DFT results

## ordered Mg0.4Cd0.4Zn0.2Se (Cm)
MACE-MPA-0 (machine-learned potential) results
average volume per atom: 27.6 A^3/atom

## Ba2TiSnO6 (P4/mmm), shear strain of +3.6% between the [001] and [110] directions
PBEsol+U results
remark: doubtful
hole effective mass (harmonic mean over directions): 1.099 m_e